Calculated properties

According to transition-state theory on rev-vdW-DF2//r²SCAN+rVV10 (no better than guessing on published processes), the initial uptake of methoxo(methyl)bis(methylcyclopentadienyl)hafnium after the inhibitor acetic acid (100 Pa; a layer with a one-molecule gap in each cell wherever it stays) on bare W(110) versus amorphous SiO2 with 4.1 OH per nm² (precursor at 10 Pa) (remark: this method missed its lab check on sticking probabilities; first steps on ideal surfaces, not a film's selectivity; one patch of a glass that a learned potential made; the reference surface relaxed to a lower form; the slab has a lower form; this approach missed its lab check on selectivity; uptake on W(110) is rough) has a log10(R_W(110)/R_SiO2) for uptake at 150 °C of -24.2.